Simulation summary

* VNbP [#157]: DFT (PBEsol) DOS near E_F (about ±0.4 eV) 0.617 states/eV per atom
* Ni5PtCoFe3 [#6]: MACE-MPA-0 (machine-learned potential) Voigt–Reuss–Hill shear modulus 90.68 GPa, polycrystalline Young's modulus (Hill) 236.5 GPa, maximum phonon frequency at Γ (simulation cell) 254.9 cm^-1, mixing energy relative to Fe3Pt2Ni5 and Fe3Co2Ni5 in the P2/m structure 7.700 meV/atom, ν_H 0.304, longitudinal wave velocity of the polycrystalline aggregate 5.666 km s⁻¹
* Zn3Cd3S4Se2(100) surface [#5], thickness t = 18.1 Å: DFT (LDA) electron affinity (EA) 4.6 eV
* Ag3PSe4 [#31]: DD-PBE0 theoretical largest energy gap near the Fermi level 1.222 eV, theoretical HOMO-LUMO gap 1.222 eV
* In2ZnPd2, (100) film, ~10 Å thick, indexed on the ordered crystal's axes, outermost In replaced by Sn: hybrid DFT (HSE06) theoretical electronic band gap 0.0 eV
* SrInP, (100) film, about 7 Å thick (on the ordered crystal's own axes), with Ba for the outermost Sr: BEEF-vdW (remark: doubtful) DOS near E_F (about ±0.2 eV) 0.435 states/eV per atom
* Au2RhBa5 [#55], neutral point defect v_Rh, 32 atoms per supercell: DFT (PBEsol) DOS near E_F (about ±0.4 eV) 0.762 states/eV per atom
* BiBaBO4 [#2], neutral point defect v_O (site 1 of 3), 28-atom simulation cell, with respect to the elemental phases: rSCAN (remark: doubtful: it includes the strain energy of another functional's geometry) E_form 5.9 eV
* ScZn2BiO6 [R3], neutral Sc vacancy, 40-atom cell: r²SCAN50 theoretical HOMO-LUMO gap 3.976 eV, net spin magnetization integrated over the cell 3 μ_B, largest atomic spin magnetic moment 0.788 μ_B
* spinel Ni2GeO4, point defect Hf_Ni, 1 of 8 replaced: hybrid DFT (HSE06) (remark: doubtful: the moment doesn't fit the electron count, so bands are partly filled on this k-mesh) theoretical largest energy gap near the Fermi level 1.706 eV, theoretical HOMO-LUMO gap 0.000 eV, net spin magnetization integrated over the cell 12.5 μ_B, largest atomic spin magnetic moment 1.726 μ_B
* Ba2CaRuO6 [I4/m], S substituting for O (site 1 of 2), 16.7% S: DFT (PBEsol) (remark: not the ground state) unit cell dimension a 5.914 Å, lattice constant c 9.390 Å, avg. dopant–NN distance 2.345 Å, relative change in volume per atom 15.69 %
* HfSi2(0001) surface [#180], thickness t = 11.3 Å: r²SCAN+D3(BJ)-ATM surface energy per unit area 2.1 J m⁻²
* Pb2CdBa3Sr2Te8 [#12]: DFT (r2SCAN) (remark: doubtful) harmonic mean of the directional hole effective masses 0.461 m0
* Al4W [#8], point defect Sn_Al (site 2 of 7), 1 of 24 replaced: MACE-MPA-0 (machine-learned potential) ΔE_sub 1.1 eV
* Cs2SbSnH [#2]: DFT (r2SCAN) theoretical largest energy gap near the Fermi level 0.740 eV, theoretical HOMO-LUMO gap 0.740 eV
* CrCaF5 [#12], point defect Fe_Cr (site 1 of 2), 1 of 4 replaced: WC theoretical largest energy gap near the Fermi level 0.539 eV, theoretical HOMO-LUMO gap 0.539 eV
* Sn3O4 [#14], sheet, 1L: PET-OMAD-S+D3(BJ) (machine-learned potential) cleaving energy 0.6 J m⁻²
* Ba3TaNbTiO9 [P3m1]: DFT (r2SCAN) DOS near E_F (about ±0.4 eV) 0.246 states/eV per atom, mixing energy relative to Ba3Ta2TiO9 and Ba3Nb2TiO9 in the P-3m1 structure -3.437 meV/atom
* Zn2Pd5Mg(100) surface [#139], thickness t = 4.1 Å: BEEF-vdW DOS near E_F (about ±0.2 eV) 0.195 states/eV per atom
* trirutile-type Ta2NiO6, point defect Cd_Ta, 1 of 8 replaced: DD-RSH-CAM theoretical largest energy gap near the Fermi level 2.390 eV, theoretical HOMO-LUMO gap 1.485 eV, net spin magnetization integrated over the cell 5 μ_B, largest atomic spin magnetic moment 1.833 μ_B
* TaSe2 [#187], sheet, 4-layer stack: r²SCAN+rVV10 cleaving energy 0.4 J m⁻²
* SrCuGaSi2 [I-4m2], (100) surface, 6.4 Å film: DFT (PBEsol) DOS near E_F (about ±0.2 eV) 0.375 states/eV per atom
* ilmenite-type ZnSiO3 [R-3]: HISS theoretical minimum direct band gap 7.364 eV
* matlockite-type TbOCl(100) surface, thickness t = 5.8 Å: DFT (PBEsol) largest atomic spin magnetic moment 5.799 μ_B